First-principles data

Compound & Space group & Theory & Compression modulus [GPa] \\
\hline
Al$_{3}$BAsP$_{3}$ & Cm & PET-MAD-S 1.6 (machine-learned potential) & 90 \\